crystal	space group	theory	remark	result
MnNi₃F₈ (manganese nickel fluoride)	P2/m	DFT-PBEsol	doubtful	hole mass (harmonic mean over directions) 3.998 m_e
ordered TiSi₀.₇₅Ge₀.₂₅	P2/m	SevenNet-l3i5 (machine-learned potential)	doubtful	formation energy -0.5 eV/atom